First-principles data

B1 C1 Y1 (Cmcm)
functional: DFT (PBE)
net magnetization: 0.00 μB per atom